[rev-vdW-DF2] bare Ru(0001), ordered monolayer of the phosphonic acid C12H24F3O3P (R-PO(OH)2 → RPO3H* + ½ H2, R = 12,12,12-trifluorododecyl), 4.54 molecules per nm², 2 per cell (remark: this kind of calculation missed its lab check; such changes were mostly too negative): ΔΦ = -1.21 eV
[r2SCAN+rVV10 on rev-vdW-DF2 geometries] adsorbate-free monoclinic HfO2(-111) surface, ordered monolayer of the thiol C4H10S (R-SH → RS* + H*, R = butyl, H* on a surface anion), grafting density 2.29 molecules/nm², 1 per simulation cell (remark: this kind of calculation missed its lab check; such changes were mostly too negative): work function shift ΔΦ on coating (vacuum-level step, excluding band bending) = -0.76 eV
[r2SCAN+rVV10 on rev-vdW-DF2 geometries] hydroxylated α-quartz SiO2(0001) (9.7 geminal silanols/nm²), ordered monolayer of the silanetriol C6H8O3Si (O-H* + R-Si(OH)3 → O-Si(OH)2R* + H2O, R = phenyl), grafting density 3.25 molecules/nm², 2 per simulation cell (remark: this kind of calculation missed its lab check; such changes were mostly too negative; the silanes aren't cross-linked): work function shift ΔΦ on coating (vacuum-level step, excluding band bending) = -1.49 eV
[r2SCAN+rVV10 on rev-vdW-DF2 geometries] bare Au(111), ordered monolayer of the thiol C10H5F17S (R-SH → RS* + ½ H2, R = 1H,1H,2H,2H-perfluorodecyl), 2.75 molecules per nm², 1 per cell (remark: this kind of calculation missed its lab check; without the metal adatoms that real thiolates bind; such changes were mostly too negative; without the herringbone reconstruction): ΔΦ = -0.17 eV